* fluorinated monoclinic HfO2(001), with 7.6 bridging F per nm², Cl atom (bonded to Hf of the surface) of reacted HCl (split into Cl (on Hf) and H (on O)), coverage 0.95 per nm²: HSE06 ΔSCF on r²SCAN+rVV10 geometries (remark: not checked against measurements; one of several forms of this termination; the surface is metastable, as it has a lower form; other products may be lower) Cl 2p3/2 binding energy minus that of Cl bonded to H in gaseous HCl -3.69 eV